{"formula": "GeH4 adsorbed at the a-Al2O3 surface with an F density of 7.2 per nm²", "case": "molecular adsorption, coverage 0.90 nm⁻²", "xc": "ωB97M-V//r²SCAN+rVV10", "remark": "not checked against measurements; one small patch, and a learned potential made the glass; the surface is metastable, as it has a lower form", "adsorbate binding energy Eb (more negative = stronger binding) [eV]": -0.47}
{"formula": "CH3N(CH2)CH3 on Cu(111)", "xc": "rev-vdW-DF2", "remark": "this method missed its lab check", "E_f [CH4(g)/NH3(g)/H2(g) reference] [eV]": 2.75}
{"formula": "CH3NCH on N/Ti-terminated TiN(100)", "xc": "RPBE//rev-vdW-DF2", "remark": "the same calculation in rev-vdW-DF2 missed its lab check", "E_f [CH4(g)/NH3(g)/H2(g) reference] [eV]": 3.39}
{"formula": "OH-covered Cu2O(100) (5.6 bridging OH per nm²), a model for native Cu oxide", "case": "reaction [C5H7O2]* + Ru(tmm)(CO)3 → [C5H7O2]Ru(tmm)(CO)2* + CO (Ru(tmm)(CO)3 = tricarbonyl(trimethylenemethane)ruthenium) at a full inhibitor layer of acetylacetone (enol) (bound by Hacac + OH* → C5H7O2* + H2O; 2.8 per nm²), less one molecule per cell,, slab cell with a surface area of 1.43 nm²", "xc": "HSE06-D3(BJ)//r²SCAN+rVV10", "remark": "not checked against measurements; the separated products may be too high", "reaction energy to the fully separated products, referenced to the separated reactants [eV]": 1.05}
{"formula": "(2×2)-O_hcp/Ru(0001) at θ_O = 0.25", "case": "surface Ru atom (bonded to O and 9 Ru, and to N of the adsorbate; 1.1 Å below the adsorbate-free surface's top heavy atom; one of 2 alike) beside adsorbed atomic N, coverage = 0.99/nm2", "xc": "r²SCAN on r²SCAN+rVV10 geometries", "ground-state QTAIM charge of Ru [e]": 0.44, "final-state partial charge on Ru from Bader analysis, including the charge of the core hole [e]": 0.10}
{"formula": "polar orthorhombic (Pca21) HfO2", "case": "(001) film at 0% biaxial strain, single domain, axis 1 the long one and 3 along the polarization as counted from fluorite", "xc": "DFT (LDA)", "remark": "not checked against measurements", "elastic modulus C11 [GPa]": 434, "elastic modulus C22 [GPa]": 420, "elastic modulus C33 [GPa]": 404, "elastic modulus C23 [GPa]": 141, "elastic modulus C13 [GPa]": 136, "elastic modulus C12 [GPa]": 174}
{"formula": "a-InGaZnO4 at a low density of 5.53 g/cm³", "case": "O atom (bonded to 2 In, 1 Ga and 1 Zn; 3.68 Å from the defect) at interstitial H (charge +1; as a hydroxyl; nearest metals Zn at 2.3 Å, Ga at 2.5 Å, In at 2.6 Å, Zn at 2.8 Å and In at 2.9 Å)", "xc": "DFT-r2SCAN", "remark": "such values missed their lab check; a learned potential made the glass", "electric quadrupole coupling constant C_Q of the O-17 nucleus [MHz]": -3.28, "EFG asymmetry parameter η": 0.47}
{"formula": "atomic I adsorbed on W(110)", "xc": "detailed balance with unit sticking on RPBE//rev-vdW-DF2", "remark": "the same calculation in rev-vdW-DF2 missed its lab check on binding energies", "desorption rate constant at 200 °C, log10(k/s⁻¹)": -17.4, "desorption rate constant at 300 °C, log10(k/s⁻¹)": -11.9, "desorption rate constant at 400 °C, log10(k/s⁻¹)": -8.1}